Task: estimate the DFT-HSE06 result for an added F atom (bonded to 1 Si at 1.57 Å; 4.8 Å into the amorphous SiO2 from the interface) at a Si dangling bond (backed by three O) with added F (charge 0; 4.6 Å into the amorphous SiO2 from the interface) in a stack of SiO2 on Si(110) (remark: one small model of the interface).
Answer: ground-state IAO charge of F -0.54 e

Q: What does DFT-HSE06 give for an added F atom (bonded to 1 Si at 1.78 Å; 0.6 Å into the amorphous SiO2 from the interface at the Si face (0001) of 4H-SiC) at a regular C-C bond with added 2 F (charge -2; 0.2 Å into the amorphous SiO2 from the interface at the Si face (0001) of 4H-SiC) in a stack of atomistic model 4 of SiO2 on the basal planes of 4H-SiC (remark: one small model of the interface; the passivant doesn't stay bonded at the defect)?
A: The ground-state IAO charge of F is -0.56 e.